DFT results

## As2O3, neutral oxygen vacancy (VO) (site 1 of 3) in a sheet, 20-site supercell
DFT (PBEsol) results
electron affinity: 2.63 eV

## YLiPo2 (R-3m), (11-20) slab, 13.1 Å slab
HSE06 hybrid DFT results
electron affinity: 3.38 eV

## Ba3GeO (Pnma), (001) surface, 11.2 Å film
DFT (PBEsol) results
electron affinity: 1.73 eV

## HgMgS2 (Cm), (010) slab, 7.6 Å slab
HSE06 hybrid DFT results
electron affinity: 3.91 eV

## ZnTl2F4 (I4/mmm), (001) slab, 20.7 Å slab
DFT (PBEsol) results
electron affinity: 2.42 eV

## hexagonal YH3O3 (P63/m), (0001) surface, 8.7 Å film
DFT (PBEsol) results
electron affinity: 1.50 eV

## NiRhP (P4/nmm), (100) slab, 5.2 Å slab
DFT-LDA results
electron affinity: 5.24 eV

## Ga2CaSiN4 (I-42m), (100) slab, 4.9 Å slab
DFT-LDA results
electron affinity: 4.87 eV

## Mg6SSe5 (C2/m), (010) slab, 17.2 Å slab
HSE06 hybrid DFT results
electron affinity: 3.44 eV

## Li2BaSrSb2 (P-3m1), (11-20) surface, 7.2 Å film
DFT-LDA results
electron affinity: 3.06 eV

## B3PAsSb (Cm), (010) slab, 8.5 Å slab
DFT (PBEsol) results
electron affinity: 4.85 eV

## scheelite-type RbO4I, (001) slab, 12.9 Å slab
HSEsol results
electron affinity: 4.30 eV

## InBi2O4F (C2/m), (010) slab, 8.5 Å slab
SG4 results
electron affinity: 3.72 eV

## AlAg2F5 (Immm), (100) slab, 9.2 Å slab
HSE06 hybrid DFT results
electron affinity: 3.86 eV

## HgZn2Se2Te (P3m1), (11-20) surface, 4.2 Å film
HSE06 hybrid DFT results
electron affinity: 3.38 eV

## Al2GaSb3 (Cc), (010) slab, 19.5 Å slab
DFT-LDA results
electron affinity: 4.33 eV